First-principles data

Task: estimate the r2SCAN meta-GGA result for rock-salt InTe (+0.5% (001) biaxial strain).
Answer: lowest q = 0 optical phonon frequency ν$_{opt}$ (minus sign if imaginary) 75.43 cm-1

Task: estimate the r2SCAN meta-GGA result for A15 V$_{3}$Ge in Pm$\bar{3}$n.
Answer: lowest q = 0 optical phonon frequency ν$_{opt}$ (minus sign if imaginary) 144.6 cm-1

Task: estimate the MACE-MPA-0 (machine-learned potential) result for In2SbAs in P-4m2 (+1.5% uniaxial strain along [001]).
Answer: lowest q = 0 optical phonon frequency ν$_{opt}$ (minus sign if imaginary) 39.59 cm-1

Q: What does r2SCAN meta-GGA give for Li3N in P6/mmm (-1% biaxial strain in the (0001) plane)?
A: The lowest q = 0 optical phonon frequency ν$_{opt}$ (minus sign if imaginary) is -65.95 cm-1, the average ε$_{∞}$ is 5.117 and the directionally averaged long-wavelength refractive index is 2.262.
Experiment gives unstrained Li3N (P6/mmm) a refractive index of 2.12 (at 589 nm, only one index listed).

Q: What does DFT (PBE) give for TiMo in Cmmm (-0.8% uniaxial strain along [010])?
A: The lowest q = 0 optical phonon frequency ν$_{opt}$ (minus sign if imaginary) is 164.6 cm-1.

Task: estimate the PET-MAD-S 1.6+D3(BJ) (machine-learned potential) result for K2NiF4-type TiSr$_{2}$O$_{4}$ (under biaxial strain of +1.5% in the (100) plane, other dimensions fixed).
Answer: lowest q = 0 optical phonon frequency ν$_{opt}$ (minus sign if imaginary) 84.13 cm-1

Task: estimate the r2SCAN+D3(BJ) result for rhombohedral InSbSe$_{3}$ in R3m (-0.75% (0001) biaxial strain).
Answer: lowest q = 0 optical phonon frequency ν$_{opt}$ (minus sign if imaginary) 43.71 cm-1

Q: What does PET-OMAD-S (machine-learned potential) give for tetragonal Cd$_{2}$Zr in I4/mmm (-1.5% (001) biaxial strain)?
A: The lowest q = 0 optical phonon frequency ν$_{opt}$ (minus sign if imaginary) is 99.51 cm-1.

Task: estimate the EAM (force field) result for WMo2 in P-3m1 (-1.2% uniaxial strain along [0001]).
Answer: lowest q = 0 optical phonon frequency ν$_{opt}$ (minus sign if imaginary) 156.6 cm-1

Task: estimate the PET-MAD-S 1.6 (machine-learned potential) result for orthorhombic NbScSi$_{2}$ in Pmn2$_{1}$.
Answer: lowest q = 0 optical phonon frequency ν$_{opt}$ (minus sign if imaginary) 147.2 cm-1

Task: estimate the SevenNet-l3i5 (machine-learned potential) result for rhombohedral AgNi in R$\bar{3}$m (under uniaxial strain of +1.5% in the [0001] direction, other dimensions fixed).
Answer: lowest q = 0 optical phonon frequency ν$_{opt}$ (minus sign if imaginary) 94.50 cm-1

Q: What does PET-OMat-S (machine-learned potential) give for orthorhombic LiNa$_{5}$S$_{6}$ in Amm2?
A: The lowest q = 0 optical phonon frequency ν$_{opt}$ (minus sign if imaginary) is -73.56 cm-1.